{"compound": "α-cristobalite SiO2(101) with 4.9 Cl per nm²", "system": "etch step (*O)3SiCl + HF(g) + H2O(g) → (*O)3SiF + HCl(g) + H2O(g) (HF replacing Cl, with H2O as the proton's relay), 1.63 nm² cell", "method": "r²SCAN+rVV10", "bond length d_Si–F in the product for the bond formed in the reaction [Å]": 1.57}